Calculated properties

Task: estimate the HISS result for the (100) tetragonal Ag₈Al surface (I4/mmm, tetragonal) (4.3 Å thick film).
Answer: theoretical electronic band gap 0.00 eV

Task: estimate the HISS result for ScBi2SbTe6 (Pm).
Answer: theoretical electronic band gap 1.12 eV

Q: What does HSE give for a (100) surface slab of Mg₃Pt₇ (approx. thickness: 14 Å, orientation: {110} (parent cubic basis))?
A: The theoretical electronic band gap is 0.00 eV.

Q: What does HSE give for the (100) surface of HfZrN2 (Pmmn) (14.1 Å film)?
A: The theoretical electronic band gap is 0.00 eV.

Task: estimate the r²SCAN result for the (010) monoclinic Ga₄N₃As surface (Cm, monoclinic) (5.0 Å thick film).
Answer: theoretical electronic band gap 1.22 eV

Task: estimate the evGW0@PBEsol result for hexagonal Sr₃CoC₃P₃ (P6₃/m, hexagonal).
Answer: theoretical electronic band gap 0.88 eV

Task: estimate the HSE12s result for hexagonal LaHfAu₂Ga₂ (P-6m2, hexagonal).
Answer: theoretical electronic band gap 0.00 eV

Task: estimate the HSEsol result for the (010) orthorhombic BaMo₂F₈ surface (Immm, orthorhombic) (12.5 Å thick film) (remark: not the ground state).
Answer: theoretical electronic band gap 3.21 eV

Q: What does HSE give for monoclinic Sr₂Pd₂In₃ (C2/m, monoclinic)?
A: The theoretical electronic band gap is 0.00 eV.

Q: What does EV93 give for ScRhGe (Pnma)?
A: The theoretical electronic band gap is 0.00 eV.

Task: estimate the HSE result for Co2Ni3As2 (Ibam).
Answer: theoretical electronic band gap 0.00 eV

Task: estimate the r²SCAN+rVV10 result for MnPdNiGa (I-4m2).
Answer: theoretical electronic band gap 0.00 eV

Q: What does HSE06+D3 give for a sheet of CuI (P-3m1) (3 layers)?
A: The theoretical electronic band gap is 3.08 eV.
Experimentally, bulk CuI (F-43m) has a band gap of 2.95 eV (298 K).

Q: What does HSE03 give for the (100) tetragonal SrCuZnGe₂ surface (P4/nmm, tetragonal) (4.3 Å thick film)?
A: The theoretical electronic band gap is 0.00 eV.

Q: What does HSE give for hexagonal Ta₂PdAl₃ (P6₃/mmc, hexagonal)?
A: The theoretical electronic band gap is 0.00 eV.

Q: What does GGA-PBEsol give for the (110) orthorhombic Ir₂Ni₅Ga surface (Fmmm, orthorhombic) (10.4 Å thick film)?
A: The theoretical electronic band gap is 0.00 eV.

Task: estimate the HSE result for the (110) tetragonal Y₃Zn₂Ga surface (P4/mmm, tetragonal) (7.5 Å thick film).
Answer: theoretical electronic band gap 0.00 eV

Q: What does HSE give for the (11-20) trigonal Ir₃Si₂ surface (P-3m1, trigonal) (4.0 Å thick film)?
A: The theoretical electronic band gap is 0.00 eV.

Q: What does rVV10 give for Ta2CSe2 (C2/m)?
A: The theoretical electronic band gap is 0.00 eV.

Q: What does HSE give for the (11-20) rhombohedral Au₂AgCuIn surface (R3m, rhombohedral) (8.9 Å thick film)?
A: The theoretical electronic band gap is 0.00 eV.

Q: What does HSE give for orthorhombic Mn₂Fe₂Pd₃Ni (F222, orthorhombic)?
A: The theoretical electronic band gap is 0.00 eV.

Q: What does GW (G0W0@HSE06) give for In4AlP3As2 (Imm2)?
A: The theoretical electronic band gap is 1.56 eV.

Task: estimate the HSE result for monoclinic ordered Mg₀.₅Zn₀.₅S (Cm, monoclinic).
Answer: theoretical electronic band gap 3.79 eV

Task: estimate the r²SCAN+SOC result for the (010) monoclinic Ca₃PdCu surface (P2₁/m, monoclinic) (4.2 Å thick film).
Answer: theoretical electronic band gap 0.00 eV

Task: estimate the GGA-PBEsol result for the (110) tetragonal ScTiCo₂ surface (P4/mmm, tetragonal) (6.3 Å thick film).
Answer: theoretical electronic band gap 0.00 eV

Task: estimate the HSE result for SrTaIr (P4/nmm).
Answer: theoretical electronic band gap 0.00 eV

Task: estimate the r²SCAN+SOC result for the (001) surface of BaPdZn2 (Cmcm) (7.6 Å film).
Answer: theoretical electronic band gap 0.00 eV

Task: estimate the r²SCAN+D4 result for the (001) surface of LiInSi2O6 (C2/c) (10.1 Å film).
Answer: theoretical electronic band gap 2.23 eV

Task: estimate the HISS result for AgAl3P2Te2 (P-4m2).
Answer: theoretical electronic band gap 1.49 eV

Q: What does optB86b-vdW give for the (001) tetragonal SnS surface (P4/nmm, tetragonal) (11.5 Å thick film)?
A: The theoretical electronic band gap is 0.90 eV.
In the lab, bulk SnS (orthorhombic, Pnma) shows a band gap of 1.08 eV.

Task: estimate the r²SCAN result for tetragonal Cs₂AsF₅ (I4mm, tetragonal).
Answer: theoretical electronic band gap 5.23 eV

Task: estimate the GGA-PBEsol result for the (010) orthorhombic ZnGeN₂ surface (Pna2₁, orthorhombic) (12.8 Å thick film).
Answer: theoretical electronic band gap 1.61 eV
Experimentally, bulk ZnGeN2 (Pna21) has a band gap of 3.3 eV (approximate value).